YSi2TaSe8 [I-4m2, #119] by DFT-PBEsol (remark: without LO-TO splitting) -> highest Γ-point phonon frequency 484 cm^-1
BaAgGa3 [I4mm, #107], biaxial ε∥ = +2.4%, (001) plane by OFR2 (remark: doubtful) -> near-Fermi-level density of states (DOS, window half-width ≈ 0.2 eV) 0.443 states/eV per atom, strain energy 7.641 meV per atom